| Formula | Symmetry | System | Functional | Surface energy per unit area [J m-2] |
|---|---|---|---|---|
| BaYCuSe3 | P21/m | (010) surface, 8.2 Å film | PET-OMat-S (machine-learned potential) | 0.52 |
| intermetallic Ta₂Nb₇ | C2/m, No. 12 | (010)-oriented surface, 9.3 Å thick film | PET-OMAD-S (machine-learned potential) | 2.21 |